Simulation summary

PBEsol on r2SCAN+rVV10 geometries gives (001)-oriented polar orthorhombic HfO2 (space group Pca2_1) between short-circuited (110)-oriented tungsten electrodes (8 cation planes thick, bcc W strained to fit the film, abrupt single-domain model, polarization counted from cubic fluorite, with 1 O removed for each outermost cation at its top interface, polarized away from the top interface) (remark: not checked against measurements; includes any change in the interface's reconstruction) a relative formation energy ΔE_f (stoichiometric interface as zero, O2 reservoir at 0 K, uncorrected) of 4.23 eV per O removed.